At the PBE+D3(BJ) level, monoclinic CrBr2 in C2/m (remark: not the ground state) shows a shortest distance from Cr to another atom of 2.528 Å.